DFT results

We ran optB88-vdW on AlSrSi in P-6m2 and found that its density of states within about 0.2 eV of the Fermi level is 0.413 states/eV per atom and its mean Fermi velocity is 5.804 10⁵ m/s. When α-Ti in P63/mmc is calculated with PBE, the density of states within about 0.2 eV of the Fermi level is 1.043 states/eV per atom and the mean Fermi velocity is 2.792 10⁵ m/s. We ran revPBE+D3(BJ) on Al2CaGe2 in P-3m1 and found that its density of states within about 0.2 eV of the Fermi level is 0.115 states/eV per atom. We ran PBE on TiZr2N3 in P-3m1 and found that its density of states within about 0.2 eV of the Fermi level is 0.357 states/eV per atom.